First-principles data

Q: What does DFT (PBE) give for a neutral W-on-Zr antisite (WZr) in ordered Hf0.5Zr0.5W2 (space group F-43m) (24 atoms per supercell, pure elements as reference)?
A: The formation enthalpy is 1.60 eV.

Task: estimate the r2SCAN+D3(BJ) result for a neutral vacant S site (VS) in ordered ZnS0.5Se0.5 (space group P3m1) (36 atoms per supercell, pure elements as reference).
Answer: formation enthalpy 4.37 eV

Q: What does r2SCAN meta-GGA give for a neutral Ga interstitial in GaAl5P2Sb4 (space group Cm) (36-atom cell, from the pure elements) (remark: doubtful: it includes the strain energy of another functional's geometry)?
A: The formation enthalpy is 2.02 eV.

Q: What does DFT (PBE) give for a neutral vacant Si site (VSi) (site 1 of 2) in TaSiC2 (space group P3m1) (32 atoms per supercell, pure elements as reference)?
A: The formation enthalpy is 5.69 eV.